Sc3Ni4Ge4 (Immm), As substituting for Ge (As_Ge) (9-fold site), substitution level 1/12
functional: hybrid DFT (HSE06)
near-Fermi-level density of states (DOS, window half-width ≈ 0.4 eV): 0.333 states/eV per atom

ZrNi2Si2 (I4/mmm), Ru substituting for Si, 1 in 10
functional: DFT (r2SCAN)
lattice constant a: 3.739 angstrom
length of lattice vector c: 9.833 angstrom
average of the 5 shortest interatomic distances from the doping site: 2.412 angstrom
relative change in volume per atom: 1.369 %